Simulation summary

formula	space group	system	theory	remark	result
Ca1 Ru4 Y5(101) slab	P4/mmm	10.0 Å film	r2SCAN	-	nearest-neighbor distance averaged over all atoms 2.802 Å; distance between the top and bottom atomic planes of the slab 9.104 Å; shortest interatomic distance 2.422 Å
Co1 Mn1 Se2	P-4m2	2D sheet, 2 layers	rVV10	doubtful	nearest-neighbor distance averaged over all atoms 2.386 Å; thickness between the outermost atoms 8.526 Å; mean interlayer spacing ⟨d⟩ 5.591 Å
In1 Pt2 Sc1	-	(110)-oriented film, about 7 Å thick, with Sn for the outermost In	PBEsol	-	nearest-neighbor distance averaged over all atoms 2.758 Å; thickness between the outermost atoms 5.265 Å; shortest interatomic distance between a substituted site and the remainder of the film 2.866 Å
Ga2 Mn1 Ni3(11-20) slab	P-3m1	8.1 Å film	r2SCAN	-	nearest-neighbor distance averaged over all atoms 2.437 Å; distance between the top and bottom atomic planes of the slab 6.371 Å; shortest interatomic distance 2.395 Å
Ni5 Pd7(100) slab	C2/m	10.9 Å film	r2SCAN	-	nearest-neighbor distance averaged over all atoms 2.536 Å; distance between the top and bottom atomic planes of the slab 9.318 Å; shortest interatomic distance 2.428 Å
Al1 Au2(001) slab	I41/amd	11.4 Å film	r2SCAN	-	nearest-neighbor distance averaged over all atoms 2.653 Å; distance between the top and bottom atomic planes of the slab 8.874 Å; shortest interatomic distance 2.644 Å
InGa2Sn	P4/nmm	(101) surface, 8.2 Å film	PBEsol	-	nearest-neighbor distance averaged over all atoms 2.829 Å; distance between the top and bottom atomic planes of the slab 6.913 Å; shortest interatomic distance 2.721 Å
α-ZrNCl	Pmmn	sheet, 2 layers	r²SCAN+D3(BJ)	-	nearest-neighbor distance averaged over all atoms 2.297 Å; thickness between the outermost atoms 13.73 Å; mean interlayer spacing ⟨d⟩ 8.086 Å
Au1 Ca4 Pt1(101) slab	P4/mmm	12.1 Å film	r2SCAN	-	nearest-neighbor distance averaged over all atoms 3.000 Å; distance between the top and bottom atomic planes of the slab 10.43 Å; shortest interatomic distance 2.951 Å
Mo13 V2(001) slab	P-1	12.7 Å film	r2SCAN	-	nearest-neighbor distance averaged over all atoms 2.600 Å; distance between the top and bottom atomic planes of the slab 11.88 Å; shortest interatomic distance 2.502 Å
Ag1 Al2 Zr2(100) slab	P4/mbm	16.6 Å film	r2SCAN	-	nearest-neighbor distance averaged over all atoms 2.689 Å; distance between the top and bottom atomic planes of the slab 15.53 Å; shortest interatomic distance 2.557 Å
Fe1 Mn2 Ni2 Pd1(110) slab	P4mm	7.7 Å film	r2SCAN	-	nearest-neighbor distance averaged over all atoms 2.467 Å; distance between the top and bottom atomic planes of the slab 6.292 Å; shortest interatomic distance 2.372 Å
Cu1 Hf6 Te2(10-10) slab	P-62m	6.5 Å film	r2SCAN	-	nearest-neighbor distance averaged over all atoms 2.756 Å; distance between the top and bottom atomic planes of the slab 4.599 Å; shortest interatomic distance 2.564 Å
EuPd3	-	(111) film, about 7 Å thick, with La for the outermost Eu	PBEsol	-	nearest-neighbor distance averaged over all atoms 2.848 Å; thickness between the outermost atoms 5.130 Å; shortest interatomic distance between a substituted site and the remainder of the film 2.910 Å
Mg1 Ti1 Zn2(110) slab	Fm-3m	4.5 Å film	r2SCAN	-	nearest-neighbor distance averaged over all atoms 2.669 Å; distance between the top and bottom atomic planes of the slab 2.831 Å; shortest interatomic distance 2.586 Å
Ag4 Ca5 Pd1(101) slab	P4/mmm	7.1 Å film	r2SCAN	-	nearest-neighbor distance averaged over all atoms 2.969 Å; distance between the top and bottom atomic planes of the slab 6.186 Å; shortest interatomic distance 2.727 Å
Al1 N3 Sc2	-	(100)-oriented film, about 11 Å thick ({211} on the underlying cubic axes), with Y for the outermost Sc	PBEsol	-	nearest-neighbor distance averaged over all atoms 2.043 Å; thickness between the outermost atoms 9.677 Å; shortest interatomic distance between a substituted site and the remainder of the film 2.080 Å
Au5 La1 Y4(110) slab	P4/mmm	10.0 Å film	r2SCAN	-	nearest-neighbor distance averaged over all atoms 2.970 Å; distance between the top and bottom atomic planes of the slab 7.960 Å; shortest interatomic distance 2.910 Å
FeCr2S4 (iron chromium sulfide)	C2/m	(001) slab, 10.2 Å film	r2SCAN	-	nearest-neighbor distance averaged over all atoms 2.260 Å; distance between the top and bottom atomic planes of the slab 9.996 Å; shortest interatomic distance 2.217 Å
Ag1 Cu1 W1	-	(100)-oriented film, about 11 Å thick, with Ru for the outermost Ag	PBEsol	-	nearest-neighbor distance averaged over all atoms 2.542 Å; thickness between the outermost atoms 10.19 Å; shortest interatomic distance between a substituted site and the remainder of the film 2.491 Å
Hf2 In3 Mg1(100) slab	Cmmm	4.2 Å film	r2SCAN	-	nearest-neighbor distance averaged over all atoms 2.961 Å; distance between the top and bottom atomic planes of the slab 2.357 Å; shortest interatomic distance 2.810 Å
Ca1 Hg2(11-20) slab	P6/mmm	9.8 Å film	r2SCAN	-	nearest-neighbor distance averaged over all atoms 3.011 Å; distance between the top and bottom atomic planes of the slab 7.857 Å; shortest interatomic distance 2.839 Å
Nb1 Ni3	-	(001)-oriented film, about 14 Å thick, with Sb for the outermost Nb	PBEsol	-	nearest-neighbor distance averaged over all atoms 2.484 Å; thickness between the outermost atoms 12.15 Å; shortest interatomic distance between a substituted site and the remainder of the film 2.539 Å
ordered Mg0.25Cd0.25Zn0.5Te(11-20) slab	P3m1	6.6 Å film	HSE06	-	nearest-neighbor distance averaged over all atoms 2.669 Å; distance between the top and bottom atomic planes of the slab 5.058 Å; shortest interatomic distance 2.582 Å
Ge1 Ru1 Si1(001) slab	P4/nmm	5.4 Å film	r2SCAN	-	nearest-neighbor distance averaged over all atoms 2.521 Å; distance between the top and bottom atomic planes of the slab 3.888 Å; shortest interatomic distance 2.366 Å
Ru3 Sc4 Si1(110) slab	P4/mmm	4.6 Å film	r2SCAN	-	nearest-neighbor distance averaged over all atoms 2.610 Å; distance between the top and bottom atomic planes of the slab 2.776 Å; shortest interatomic distance 2.571 Å
Al1 Ni2 Ti2(100) slab	P4/mbm	10.1 Å film	r2SCAN	-	nearest-neighbor distance averaged over all atoms 2.459 Å; distance between the top and bottom atomic planes of the slab 8.692 Å; shortest interatomic distance 2.375 Å
CeRuAsO	P4/nmm	(101) surface, 10.8 Å film	PBEsol	-	nearest-neighbor distance averaged over all atoms 2.309 Å; distance between the top and bottom atomic planes of the slab 9.460 Å; shortest interatomic distance 2.149 Å
Bi1 Zr1(001) slab	P4/nmm	12.5 Å film	r2SCAN	-	nearest-neighbor distance averaged over all atoms 3.026 Å; distance between the top and bottom atomic planes of the slab 10.56 Å; shortest interatomic distance 3.022 Å
AgNCO	P21/m	sheet, 2 layers	r²SCAN+D3(BJ)	-	nearest-neighbor distance averaged over all atoms 1.413 Å; thickness between the outermost atoms 12.47 Å; mean interlayer spacing ⟨d⟩ 5.607 Å
In1 N1 Zr2(11-20) slab	R-3m	4.9 Å film	r2SCAN	-	nearest-neighbor distance averaged over all atoms 2.375 Å; distance between the top and bottom atomic planes of the slab 3.375 Å; shortest interatomic distance 2.095 Å
Co2 Cu1 Sc4(0001) slab	R-3m	21.1 Å film	r2SCAN	-	nearest-neighbor distance averaged over all atoms 2.658 Å; distance between the top and bottom atomic planes of the slab 19.67 Å; shortest interatomic distance 2.629 Å